First-principles data

compound	space group	system	theory	remark	result
Fe5Zn	Cmmm	-	vdW-DF-cx	-	density of states within about 0.2 eV of the Fermi energy 0.800 states/eV per atom; near-EF spin polarization -3.84 %; largest local spin magnetic moment μ_spin 2.288 μB
Mg2SnS4	Fd-3m	-	mTASK	-	electron band mass 0.20 m_0
Si13C	Imm2	-	BLYP	doubtful: it includes the strain energy of another functional's geometry	formation energy per atom 0.1 eV atom⁻¹
In3GaSb4	I212121	-	PET-OMat-S (machine-learned potential)	-	formation energy per atom -0.1 eV atom⁻¹
LiLa2FeO6	R-3	-1.5% uniaxial strain along [0001]	HISS	not the ground state	electron band mass 1.54 m_0
LaPbBi2	P4/mmm	-	hybrid DFT (HSE06)	doubtful	density of states within about 0.2 eV of the Fermi energy 0.462 states/eV per atom; ⟨vF⟩ 8.887 10⁵ m/s
NaScAg2Cl6	R3	at 6 GPa	SevenNet-l3i5 (machine-learned potential)	-	cell volume per atom 22 Å3/atom
CrAl2S4	P-1	-	DFT (r2SCAN)	-	magnetic moment per atom 0.0 Bohr magnetons per atom
Cd6S2Se3Te	Pm	-	DFT (r2SCAN)	-	cell volume per atom 29 Å3/atom
NbAu2	P6/mmm	-	PBEsol+DMFT	-	maximum PM-phase persistent d-shell moment 0.082 μB; largest unscreened (instantaneous) d-shell local moment 1.772 μB; quasiparticle mass renormalisation 1.116
C14H14N4S6	P-1	-	HSE06+D3(BJ)	-	formation energy per atom 0.0 eV atom⁻¹
Mo3Se4	R-3m	-	r2SCAN+rVV10	not the ground state	bulk modulus K 55 GPa
RePd12	Im-3	-	DFT (r2SCAN)	-	cell volume per atom 15 Å3/atom
Ba2InGaO5	Cm	+0.5% biaxial strain in the (001) plane	hybrid DFT (HSE06)	-	theoretical lowest direct bandgap 3.691 eV
RbLiSnF6	P312	-	DFT (PBEsol)	-	formation energy per atom -2.8 eV atom⁻¹
NbNi2Al	P4/mmm	on the lattice of NbPd2Al	DFT (PBEsol)	-	bulk modulus K 89 GPa
Ag2PdO2	Immm	-1% biaxial strain in the (010) plane	DFT (r2SCAN)	without LO-TO splitting	highest-frequency Γ mode without LO–TO splitting 480 1/cm
Zr3TiSb2As2	P3m1	P3m1 order with 20% unlike pairs	DFT (r2SCAN)	-	unit cell dimension a 3.890 Å; cell length c 13.18 Å; crystallographic density Dx 6.871 g/cc; nearest-neighbor distance averaged over all atoms 2.709 Å
ZrTiO4	P-421m	+2% uniaxial strain along [001], other dimensions held	DFT-LDA	doubtful	electron band mass 1.17 m_0
Cs2MnF5	P4/mmm	+0.5% biaxial strain in the (001) plane	DFT-LDA	not the ground state	largest local spin magnetic moment μ_spin 3.545 μB; magnetocrystalline anisotropy energy E_MCA (positive favors an easy axis) 0.170 meV per atom; K_MCA (> 0 for an easy axis) 1.383 MJ/m³; mL (most magnetic element) -0.024 μB; E_strain 0.110 meV per atom; mean in-plane normal stress in the tension-positive convention 0.206 GPa
Mo5CrN6	C2/m	-	r2SCAN+rVV10	-	theoretical band gap Eg 0.0 eV
ScAuAl	P-62c	-0.8% biaxial strain in the (10-10) plane	DFT (r2SCAN)	-	cell volume per atom 18 Å3/atom
Ta3Re4Si	Pmmm	-	r2SCAN+rVV10	-	density of states within about 0.2 eV of the Fermi energy 0.484 states/eV per atom
WPt5	P4/mmm	-	WC	-	density of states within about 0.2 eV of the Fermi energy 1.225 states/eV per atom